1. Ag2 Au3 In2 (No. 2), (001) surface, 13.2 Å thick film: WC work function 3.94 eV
2. Ga2 Ir3 La3 (No. 63): PET-OMat-S (machine-learned potential) shear modulus (Hill average) 20.47 GPa, Young's modulus (Hill average) 56.73 GPa, Poisson's ratio (Hill average) 0.386, longitudinal speed of sound in a polycrystal 3.256 km/s, transverse speed of sound in a polycrystal 1.403 km/s, elastic Debye temperature 166.9 K